{"compound": "orthorhombic BaNdGaO4", "space_group": "P212121", "method": "r²SCAN", "m*_DOS (electrons) [m_0]": 1.3, "effective density of states in the conduction band at room temperature [cm^-3]": 3.5e+19, "energy separation to the next conduction band [eV]": 0.00, "hole effective mass mh* [m_0]": 3.8, "mdh* [m_0]": 6.2, "VB effective density of states at room temperature [cm^-3]": 3.9e+20}